DFT results

r2SCAN predicts that CaTa2Rh3 (space group P4/mmm) has a mean Bader charge (Ca) of 1.30 e, a mean Bader charge (Ta) of 1.39 e and a mean Bader charge (Rh) of -1.36 e. r2SCAN gives orthorhombic Sc3Mg2Rh (space group Cmmm) a mean Bader charge (Sc) of 1.23 e, a mean Bader charge (Mg) of -0.14 e and a mean Bader charge (Rh) of -3.41 e.